Calculated properties

A defect pair of an interstitial H atom and Ti replacing Al (H_{i}–Ti_{Al}) in wurtzite aluminium nitride (charge +1, spin 1/2, about Cs symmetry, nucleus: Ti with 4 N at 1.94 to 2.14 Å, part of the defect and with the most spin) was studied in DD-PBE0 on HSE06 geometries (remark: transition-metal guests' couplings missed their lab check; this charge is never the stable one; the orbital term is left out, and may be large), where its A_dip(⁴⁷Ti) (A∥ = A_iso + 2A_dip) equals 15.5 MHz.

Within r2SCAN with semicore states, a Ga atom (bonded to 4 O at 1.82 to 1.86 Å) (the lower in coupling of 2 such) in amorphous In-Ga-Zn oxide (In:Ga:Zn = 1:3:6) (defect-free, quenched sample 7) (remark: such values missed their lab check; a learned potential made the glass) is found to have a quadrupole interaction constant C_Q of the ⁷¹Ga nucleus of 11.9 MHz.

Within harmonic transition-state theory on r2SCAN+rVV10//rev-vdW-DF2, the reaction CH3OH* → CH2OH* + H* on Ir(111) precovered with 7.8 CO per nm² (1.03 nm² cell) (remark: the same calculation in rev-vdW-DF2 missed its lab check on clean surfaces' barriers; the layer rearranges into a higher form than its reference, and a lower one may exist) is found to have a log10(kf/s⁻¹) at 200 °C of 3.4, a log10(kf/s⁻¹) at 300 °C of 5.0, a log10(kf/s⁻¹) at 400 °C of 6.1, a log10(k_rev/s⁻¹) at 300 °C, per site at unit coverages of 4.3 and a log10 γ (reaction probability per gas-phase collision with the surface, no blocking by the layer, 300 °C) of -6.7.

Within harmonic transition-state theory on rev-vdW-DF2, the reaction Al(Me-amd)(CH3)* → Al(CH3)* + Me-amd* on Al-terminated Ni2Al3(10-11) (Me-amd: N,N'-dimethylacetamidinate) (remark: this method missed its lab check on barriers) is found to have a log10(kf/s⁻¹) at 200 °C of 5.1, a log10(kf/s⁻¹) at 300 °C of 6.7, a log10(kf/s⁻¹) at 400 °C of 7.8 and a log10(k_rev/s⁻¹) at 300 °C, per site at unit coverages of 5.1.

Within DD-PBE0 on HSE06 geometries, a defect pair of a vacant As site and a Ga antisite on the As site (Va_{As}–Ga_{As}) in ZB gallium monoarsenide (charge +2, spin 1/2, about Cs symmetry, nucleus: As with 4 Ga at 2.39 to 2.47 Å, 3.98 Å from the atom with the most spin, mean of 2 alike) (remark: probably depends on the cell's size; the isotropic part lacks core polarization) is found to have a ⁷⁵As isotropic hyperfine coupling constant a_iso of 5.78 MHz and an axial hyperfine interaction parameter b for ⁷⁵As (where A∥ = a + 2b) of 5.87 MHz.

an extra Rh atom in amorphous SiO2 with one OH group to six Si (charge 0, mean over cells) was studied in DD-PBE0 on r2SCAN geometries (remark: not checked against measurements; the glass is a bond-switching model; a lower path may be missing), where its effective migration barrier over 10 Å, measured from the lowest site equals 1.73 eV.

Within ωB97M-V/SMD//B3LYP-D4, the aqueous cleavage of the Al-N bond of AlCl2(H2O)-NHAl(OH)2(H2O) (a cluster model of AlN) by OH⁻ (3 further explicit waters, etchant at 1 mol/L, hydrolysis) (remark: this method missed its lab check; the metal has fewer neighbors than in many solids, so may react far more easily than its film; the metal may hold too few waters; ωB97M-V's barriers on metals are below measured ones; forms with a further bridge, which can be much lower, were left out) is found to have a gas-phase electronic contribution to the activation free energy at 25 °C of 25.2 kJ mol⁻¹, a ΔΔG‡_solv (continuum model, 25 °C) of 31.2 kJ mol⁻¹, a ZPE contribution to ΔG‡ at 25 °C of -14.4 kJ mol⁻¹, a finite-temperature enthalpy correction to the Gibbs free energy barrier (without ZPVE) at 25 °C of 2.1 kJ mol⁻¹ and an entropic contribution (−TΔS‡) to the Gibbs free energy of activation at 25 °C of -5.3 kJ mol⁻¹.

An ordered monolayer of the carboxylic acid C7H5F9O2 (R-COOH → RCOO* + ½ H2, R = 1H,1H,2H,2H-perfluorohexyl) on bare Al(111) surface (Γ = 3.63 molecules nm⁻², 1/cell) was studied in rev-vdW-DF2 (remark: not checked against measurements), where its work function Φ of the uncoated substrate equals 4.25 eV.

A defect pair of Si replacing B and O replacing N (Si_{B}–O_{N}) in hexagonal boron nitride (at the measured lattice, charge +1, spin 1/2, about Cs symmetry, nucleus: B with 3 N at 1.44 to 1.45 Å, 3.21 Å from the atom with the most spin, mean of 2 alike) was studied in r2SCAN on HSE06 geometries (remark: in a test radical the isotropic part was over 25% off the all-electron value), where its isotropic ¹¹B hyperfine coupling constant equals -1.71 MHz and its b(¹¹B) (A∥ = a + 2b) equals 1.08 MHz.

Within DFT-HSE06, Ir replacing Zr (Ir_{Zr}) in m-zirconium(IV) oxide (charge -2, spin 1/2, about C1 symmetry, nucleus: Zr with 7 O at 2.03 to 2.29 Å, 3.81 Å from the atom with the most spin) (remark: not checked against measurements; this charge is never the stable one) is found to have a ⁹¹Zr quadrupole coupling constant CQ of -26.6 MHz and an asymmetry of the EFG tensor of 0.57.

one magnesium atom incorporated on the silicon sublattice of ScSi at 0.4 Å below the scandium-terminated (010) face (b > a > c) was studied in RPBE on rescaled rev-vdW-DF2 geometries (remark: the same calculation in rev-vdW-DF2 missed its lab check on pure metals), where its E_f(Mg_Si) with respect to solid Mg and Si equals 1.72 eV and its impurity segregation energy, E(this site) − E(same site type 5.4 Å deep) equals -0.57 eV.

the anatase polymorph of TiO2 with 4 Mg and 8 Sb incorporated substitutionally at Ti sites for every 12 formula units (lowest-energy configuration found, zero stress) was studied in r2SCAN+rVV10 (remark: this method missed its lab check; these methods wrongly put other TiO2 phases below rutile), where its E − E_rutile equals 403.5 meV per formula unit.

Within r2SCAN with semicore states, a Ga atom (bonded to 4 O at 1.83 to 1.88 Å) in amorphous Ga2O3 (defect-free, quenched sample 8) (remark: such values missed their lab check; a learned potential made the glass) is found to have a quadrupole interaction constant C_Q of the ⁷¹Ga nucleus of -14.0 MHz.

A defect pair of Ti replacing Mg and Ga replacing Mg (Ti_{Mg}–Ga_{Mg}) in B1 magnesium monoxide (charge 0, spin 1/2, about C2v symmetry, nucleus: O with 4 Mg at 1.90 to 2.15 Å and 1 Ti at 2.05 Å, 2.05 Å from the atom with the most spin, mean of 2 alike) was studied in PBEsol on HSE06 geometries (remark: this charge is never the stable one), where its ¹⁷O isotropic hyperfine coupling constant equals 10.8 MHz, its ¹⁷O dipolar hyperfine coupling T (A∥ = a_iso + 2T) equals 2.35 MHz, its ¹⁷O nuclear quadrupole coupling e²Qq/h equals 2.77 MHz and its spin-up minus spin-down electron count in the atom's Voronoi cell equals 0.013 electrons.

gaseous MoOF2 (name: difluorooxomolybdenum) was studied in binary-encounter-Bethe (BEB) theory on G0W0 levels//ωB97X-D3(BJ) (remark: not checked against measurements), where its peak total electron-impact ionisation cross-section equals 8.35 Å² and its position of the maximum in the electron ionisation cross-section equals 102 eV.

F⁻ attack on a WO2(OH)-OWO2OH cluster representing WO3 with W–O bond rupture in aqueous medium (6 added explicit waters, c(etchant) = 1 mol/L, via initial addition of the new group to the metal) was studied in LC-ωPBE-D3(BJ)/SMD//B3LYP-D4 (remark: this method missed its lab check; the metal has fewer neighbors than in many solids, so may react far more easily than its film; the metal may hold too few waters; ωB97M-V's barriers on metals are below measured ones; forms with a further bridge, which can be much lower, were left out), where its Gibbs energy of activation at 25 °C taken as the largest increase from the reactants or any preceding minimum equals 42.4 kJ mol⁻¹ and its log10 of the per-bond transition state theory rate in s⁻¹ at 25 °C in 1 M etchant equals 5.4.

Within r2SCAN+rVV10 on r2SCAN geometries, an Ca-atom interstitial in amorphous SiCN:H film material with hydrogen concentration of 21 at.% (ground-state site in each structural model, averaged over models) (remark: not checked against measurements; the glass is a bond-switching model; the guest binds to a flaw of the glass in some cells; a charge between them is left out, as it didn't stay on the guest) is found to have a transition level ε(2+/0) measured from the VBM of 0.76 eV.

polar orthorhombic (Pca21) HfO2 with Sc on 12.5% of the cation sites and compensating vacancies on 3.12% of the O sites (Hf28Sc4O62 SQS (one configuration), (001) film strained biaxially by +2%, collective polarization reversal, anions crossing the cation planes, Pbcm-mediated) was studied in r2SCAN+rVV10 (remark: includes an atom's hop to another site), where its volume per cation at the transition state equals 33.23 Å³ and its calculated band gap (at the transition state) equals 3.86 eV.

An O atom (bonded to 3 In and 1 Zn; 3.16 Å from the defect) at an O vacancy holding one H (charge +1; as H on metal; the missing O was bonded to 2 In and 1 Zn; nearest metals In at 2.0 Å, Zn at 2.1 Å, In at 2.1 Å, Zn at 2.9 Å and Ga at 3.6 Å) in amorphous In-Ga-Zn oxide (In:Ga:Zn = 2:1:2) was studied in HSE06 on r2SCAN geometries (remark: such values missed their lab check; a learned potential made the glass), where its ¹⁷O quadrupolar coupling constant C_Q equals 2.38 MHz.

An N atom (bonded to 2 C and Si) of intact adsorbed SiH(NMe2)3 on clean anatase-TiO2(101) slab (adsorbed at a surface density of 0.86 × 10¹⁴ per cm²) was studied in PBEsol ΔSCF on r2SCAN+rVV10 geometries (remark: not checked against measurements; at best metastable, as a reacted form is lower), where its ΔBE(N 1s) vs. N bonded to 2 C and Si in SiH(NMe2)3(g) equals 0.56 eV.

SiClN(C(CH3)(NCH(CH3)2))(CH(CH3)2) adsorbed on Ni/Si-terminated NiSi(010) (axes b < a < c) was studied in r2SCAN+rVV10//rev-vdW-DF2 (remark: the same calculation in rev-vdW-DF2 missed its lab check), where its formation energy against CH4(g), NH3(g), SiH4(g), HCl(g) and H2(g) equals 3.91 eV.

Within DFT-r2SCAN, a Zn atom (bonded to 4 O; 3.65 Å from the defect) at an O vacancy (charge +2; the missing O was bonded to 2 In and 1 Ga; nearest metals In at 1.4 Å, In at 2.5 Å, Zn at 2.9 Å, Ga at 3.0 Å and Zn at 3.3 Å) in a-InGaZnO (In:Ga:Zn = 5:1:3) (remark: not checked against measurements; a learned potential made the glass; includes a lasting rearrangement of the glass; without the cell's charged background, about 0.2 eV higher per unit of positive charge; with the core hole its sign may differ) is found to have an initial-state Zn 1s core-level binding energy shift relative to the Zn average in the defect-free film of 0.18 eV and an initial-state contribution to the Zn 1s binding energy shift, referenced to the same atom with no defect present of -0.29 eV.

the O-site Cl dopant in amorphous InGaZnO (In/Ga/Zn = 3/2/1) (charge +1, as a chloride ion, with Cl bonded to Ga at 2.45 Å, In at 2.50 Å, In at 2.56 Å, In at 2.66 Å) was studied in DFT-r2SCAN (remark: a learned potential made the glass), where its ω_max of the defect (harmonic, host fixed) equals 309 cm⁻¹ and its Bader charge q_Bader of that Cl equals -0.62 e.

An N atom (in C8H21HfN2S; bonded to 2 C and Hf; one of 2 alike) of the adsorbed product of the step O-Hf(NEt2)3* + H2S → O-Hf(NEt2)2(SH)* + HNEt2 (earlier: Hf(NEt2)4 binds at O-H and loses NEt2 as HNEt2) on α-cristobalite SiO2(101) with 4.9 single silanols per nm² (coverage 0.61 per nm²) was studied in r2SCAN+rVV10 (remark: the product may have lower forms), where its N-C bond length (min) equals 1.46 Å, its maximum bond distance r_max(N–C) equals 1.47 Å, its interatomic distance between bonded N and Hf atoms equals 2.01 Å and its height along the surface normal, measured from the adsorbate-free slab's topmost heavy atom equals 2.6 Å.